Computed values

r²SCAN+rVV10, with independent particles gives RuIr3GaGe3 (R3, rhombohedral) an Im(ñ) of the film at 193 nm of 2.45, a film n at 193 nm of 2.79 and a layer thickness d (OD = 3, λ = 193 nm) of 41 nm. r²SCAN, with independent particles gives FeIr2 (Immm, orthorhombic) an Im(ñ) of the film at 193 nm of 2.02, a film n at 193 nm of 1.06 and a layer thickness d (OD = 3, λ = 193 nm) of 56 nm. r²SCAN, with independent particles predicts that InN (F-43m) has an Im(ñ) of the film at 193 nm of 1.28 and a film n at 193 nm of 2.06. r²SCAN, with independent particles predicts that MnIrSn (F-43m, cubic) has an Im(ñ) of the film at 193 nm of 1.64, a film n at 193 nm of 1.55 and a layer thickness d (OD = 3, λ = 193 nm) of 66 nm.